| compound | case | theory | remark | result |
|---|---|---|---|---|
| pre-reactive complex for the protonolysis reaction NbI5 + CH3OH → Nb(CH3O)I4 + HI in the gas phase | 2S+1 = 1 | PW6B95-D3(BJ)//ωB97X-D3(BJ) | not checked against measurements | 298 K enthalpy referenced to the isolated reactants -66.1 kJ/mol |
| MoNF5* dissociation to MoF5* and N* on β-Mo2N(001) (Mo/N termination) | - | r²SCAN+rVV10//rev-vdW-DF2 | this method puts whole depositions too far uphill; may include the slab's own magnetism | reaction energy at infinite separation of the adsorbed species -1.48 eV |
| non-crystalline SiO2 carrying 4.1 OH per nm² of surface | Cl atom (in AlCl2; bonded to Al; accepting 2 H bonds from O) of the adsorbed product of the step O-H* + AlCl3 → O-AlCl2* + HCl, adsorption density 0.69 nm⁻² | r²SCAN+rVV10 | one small patch, and a learned potential made the glass; the surface is metastable, as it has a lower form; the product may have lower forms | length of the Cl–Al bond 2.14 angstrom; smallest hydrogen–acceptor separation in hydrogen bonds donated to this atom by oxygen 2.34 angstrom; vertical position with respect to the top non-H surface atom prior to adsorption 1.5 angstrom |
| isolated neutral Li–Lu atom pair | zero of energy at infinitely separated atoms, lowest electronic state obtained | scalar-relativistic ωB97M-V | not checked against measurements | E_int at R = 0.9 Å 49.88 eV; E_int at R = 1 Å 32.80 eV; E_int at R = 1.1 Å 21.73 eV; E_int at R = 1.2 Å 14.56 eV; E_int at R = 1.3 Å 9.921 eV; E_int at R = 1.4 Å 6.900 eV |
| amorphous In-Zn-O with In:Zn = 1:3 | O atom (bonded to 1 In and 3 Zn; to 2 In and 2 Zn without the defect; 2.42 Å from the defect) at an O vacancy (charge 0; the missing O was bonded to 1 In and 3 Zn; nearest metals In at 1.7 Å, Zn at 1.8 Å, Zn at 1.9 Å, Zn at 2.3 Å and Zn at 3.4 Å) | HSE06 on r²SCAN geometries | such values missed their lab check; a learned potential made the glass | ¹⁷O C_Q -1.27 MHz |
| bare C54-TiSi2(001) | surface Ti atom (bonded to 7 Si, and to C and Co of the adsorbate; 0.1 Å below the adsorbate-free surface's top heavy atom) beside intact adsorbed CoCp(CO)2, coverage 0.64 per nm² | r²SCAN ΔSCF on r²SCAN+rVV10 geometries | its lab check passed, but had no case like this; the thin slab distorts; the surface is metastable, as it has a lower form; at best metastable, as a reacted form is lower; a bond of the surface opens | binding energy offset of the titanium 2p3/2 photoemission peak from the substrate's own peak 0.54 eV; Ti 2p3/2 CLS in the initial-state approximation, relative to the substrate peak 0.78 eV; core-hole screening contribution to the Ti 2p3/2 BE shift relative to the substrate signal -0.24 eV |
| gas-phase DEA reaction e⁻ + RhI → Rh + I⁻ | - | r²SCAN-D4//ωB97X-D3(BJ) | not checked against measurements; a ground state's spin is unsure; an atom's spin-orbit lowering may be too small | thermochemical threshold Eth(0 K) -0.32 eV |
| reaction AlO(OH)(g) + e⁻ → AlO(g) + OH⁻(g) | - | CCSD(T)//ωB97X-D3(BJ) | not checked against measurements | thermochemical threshold Eth(0 K) 3.08 eV |
| low-density amorphous InGaZnO4 (5.53 g/cm³) | In atom (bonded to 6 O at 2.13 to 2.38 Å), quenched, defect-free, sample ID 7 | LAK on r²SCAN geometries | such values missed their lab check, which had only other elements; a learned potential made the glass | C_Q (e²qQ/h) of ¹¹⁵In 150 MHz |
| CN adlayer on the N-terminated ε-TaN(10-11) surface | 1.12 nm² surface supercell | optB88-vdW//rev-vdW-DF2 | not checked against measurements | coverage-dependent average formation energy per adsorbate, θ = 10.7 nm⁻², relative to CH4, NH3 and H2 in the gas phase 2.23 eV |
| bimolecular gas-phase exchange VOCl3 + Al(CH3)3 → VO(CH3)Cl2 + Al(CH3)2Cl | - | CCSD(T)//ωB97X-D3(BJ) | not checked against measurements | molar reaction enthalpy ΔrH at T = 298 K -56.5 kJ/mol |
| SiHCl2* ⟶ SiCl2* + H* at the Si-terminated (011) facet of PtSi (lattice constants b < a < c) | - | optB88-vdW//rev-vdW-DF2 | not checked against measurements | reaction energy at infinite separation of the adsorbed species -0.27 eV |